DFT results

r²SCAN ΔSCF on r²SCAN+rVV10 geometries run on Mo(110), with half a layer of O in threefold hollows (2×1), surface Mo atom (bonded to O and 10 Mo, and to O and C of the adsorbate; 1.1 Å below the adsorbate-free surface's top heavy atom) beside reacted tricarbonyl(1,3-cyclohexadiene)ruthenium (split into C8H8O2Ru (on Mo and O) and CO (on Mo)), coverage 0.89 per nm² (remark: its lab check passed, but had no case like this; other products may be lower) finished: Mo 3d5/2 core-electron binding energy (CEBE) from E_F on a scale anchored to one measured line = 228.28 eV, Mo 3d5/2 core-level shift with respect to the substrate line = 0.39 eV, Mo 3d5/2 core-level shift excluding final-state screening, relative to the same line of the substrate = 0.53 eV, final-state contribution to the Mo 3d5/2 core-level shift relative to the substrate peak = -0.14 eV